Ag4BrF3 (Cmmm) by r2SCAN meta-GGA => mean Bader charge (Ag) 0.68 e, mean Bader charge (Br) -0.44 e, mean Bader charge (F) -0.76 e
ZrSiTe4 (Cmc21) by r²SCAN+SOC => valence spin splitting 12 meV, valence spin splitting coefficient α 0.29 eV Å, conduction spin splitting 3 meV
Mg3Co4Si4 (I-43m) by r2SCAN meta-GGA => permittivity at 633 nm (ε1) 8.8, permittivity at 633 nm (ε2) 9.8
CdCl2-type CdBr2 (R-3m) by r²SCAN+rVV10 => energy above hull 0.0 meV/atom, cohesive energy 2.48 eV/atom, density 5.24 g/cm³; vs measured: cohesive energy 156.4 kcal/mol (298 K), density 5.19 g/cm³ (298 K)
Na2BaSnTe4 (I-42m) by r²SCAN+rVV10 shifted to the HSE06 gap => refractive index at long wavelengths 2.69, electronic permittivity 7.25, refractive index at 589 nm 3.18, birefringence at long wavelengths 0.049, birefringence at 589 nm 0.137, onset of direct absorption at 1 per μm 2.01 eV
LaBSe3 (P21/c) by r²SCAN shifted to the HSE06 gap => theoretical onset above band gap 0.43 eV, onset of direct absorption at 10 per μm 2.57 eV, direct absorption at 589 nm 0.00 per μm, efficiency of an ideal solar cell 0.5 μm thick by direct absorption 13.9 %
RhAu2Zn2 (Cmmm) by r2SCAN meta-GGA => states at Fermi level with spin-orbit coupling 0.24 per eV per atom
Y6Se3S2 (R-3m) by r²SCAN+rVV10 => mean Bader charge (Y) 1.42 e, mean Bader charge (Se) -1.63 e, mean Bader charge (S) -1.80 e
Pd6AuSb (P4/mmm) by r2SCAN meta-GGA => states at the Fermi level per eV per atom of its element (Pd 4d) 0.68, states at the Fermi level per eV per atom of its element (Au 5d) 0.20, states at the Fermi level per eV per atom of its element (Sb 5s) 0.14, states at the Fermi level per eV per atom of its element (Sb 5p) 0.28
ZnP4 (P41212) by r2SCAN meta-GGA => field gradient Vzz (Zn) 5.95 ×10²¹ V/m², field gradient's asymmetry (Zn) 0.04, quadrupole coupling size (Zn) 17.6 MHz, highest NQR line (Zn) 5.27 MHz
RbTlMnCl4 (P21/m) by r²SCAN+U+rVV10 => field gradient Vzz (Mn) -1.68 ×10²¹ V/m², field gradient's asymmetry (Mn) 0.18, quadrupole coupling size (Mn) 13.4 MHz, highest NQR line (Mn) 3.99 MHz
BaCr(PO4)2 (P-3) by r²SCAN+U => electron density of states mass 1.6 m_e, effective density of conduction states at 300 K 5.1e+19 per cm³, distance to the next conduction band of its spin 3.02 eV, distance to the conduction bottom of the other spin 1.97 eV, hole mass 5.2 m_e, hole density of states mass 7.7 m_e